## Pca2₁ Hf₀.₅Zr₀.₅O₂ with Ba on 3.12% and W on 3.12% of the cation sites, relaxed lattice parameters and positions (zero stress), one Hf₁₅Zr₁₅BaWO₆₄ SQS, no configurational averaging
r2SCAN+rVV10 results
Q_Bader(Ba), mean: 1.54 e
Q_Bader(Hf), mean: 2.73 e
Q_Bader(Zr), mean: 2.68 e
Q_Bader(W), mean: 3.13 e
Q_Bader(O), mean: -1.34 e